Simulation summary

Compound	Symmetry	System	Functional	Work function φ [eV]
Pd5Au4Ag2	P-1	(100) surface, 14.3 Å film	LDA	5.22
Cu2SnP2	P-3m1	(11-20) surface, 3.8 Å film	GGA-PBEsol	4.34